{"compound": "monoclinic Ge2ScBiSeTe4", "space_group": "Cm", "method": "PET-OMat-S (machine-learned potential)", "remark": "doubtful: the cell and its end members may not have kept one structure", "energy of mixing from Ge2Bi2SeTe4 and Ge2Sc2SeTe4 in the Cm structure [meV/atom]": 10.60}